Calculated properties

Crystal; Case; Method; Average Mo–O(phosphoryl) bond length [Å]; Mean molybdenum–oxygen distance for inner-sphere water ligands [Å]; Number of hydrogen bonds donated to outer-sphere water molecules; Number of hydrogen bonds donated to the solute by outer-shell water molecules
[Mo(H₂PO₄)(H₂O)₅]²⁺ in aqueous solution; "octahedral, quartet, ligand bound by 1 phosphoryl O, protonated at phosphoryl O ×2; ligand, in any protonation state: phosphate"; B3LYP-D4/C-PCM with 12 explicit outer waters; 2.079; 2.146; 10; 3